Computed values

6-layer stack of BN in Ab Ca Bc Ca Ab Bc stacking, sites labeled bottom to top, uppercase for anions and lowercase for cations | HSE06 on r2SCAN+rVV10 geometries (remark: not checked against measurements) | valence band maximum relative to the vacuum above (at 0.98 of the way from Γ to K): -6.326 eV | share of the valence band maximum on layer 1 from the bottom: 0.00 % | share of the valence band maximum on layer 2 from the bottom: 4 % | share of the valence band maximum on layer 3 from the bottom: 93 % | share of the valence band maximum on layer 4 from the bottom: 3 % | share of the valence band maximum on layer 5 from the bottom: 0.00 %